[Stillinger-Weber (force field)] CdHgZn2S4 (P3m1), under biaxial strain of +2% in the (10-10) plane, other dimensions fixed: strain-induced change in total energy = 9.511 meV atom⁻¹, half-trace of the in-plane stress tensor (compression negative) = 3.184 GPa
[r2SCAN] Sr3Ti2SnO9 (P4/mmm), (001) biaxial strain, ε = +4.5%: strain-induced change in total energy = 51.36 meV atom⁻¹, half-trace of the in-plane stress tensor (compression negative) = 13.72 GPa